DFT results

## Sc4Sb3Se [Cmmm], Nb_Sb defect (site 1 of 2), 1/12 substitution
PBEsol results
density of electronic states g(E) within roughly 0.4 eV on either side of the Fermi level: 0.410 states/eV per atom